Computed values

r2SCAN predicts that RuOsGa2Al2 (P4mm) has a bulk elastic modulus of 194 GPa.

r2SCAN+rVV10 predicts that Ca9Sn3Si4O16I8 (P1) has an enthalpy of formation of -2.59 eV per atom.